Computed values

Crystal & System & Functional & Remark & O 1s BE (vs. E_vac of the adsorbate-free surface, one-point calibration to experiment) [eV] & O 1s core-level shift with respect to the substrate line [eV] \\
\hline
hydroxylated monoclinic HfO2(001) surface (7.6 bridging OH/nm²) & O atom (in C7H12HfNO; bonded to H and Hf, and to Hf of the surface) of the adsorbed product of the step O-Hf(C5H5)(NMe2)2* + H2O → O-Hf(C5H5)(NMe2)(OH)* + HNMe2 (earlier: HfCp(NMe2)3 binds at O-H and loses NMe2 as HNMe2), adsorbed at a surface density of 0.95 × 10¹⁴ per cm² & HSE06 ΔSCF on r²SCAN+rVV10 geometries & its lab check passed, but had no case like this; the product may have lower forms & 536.83 & 1.52 \\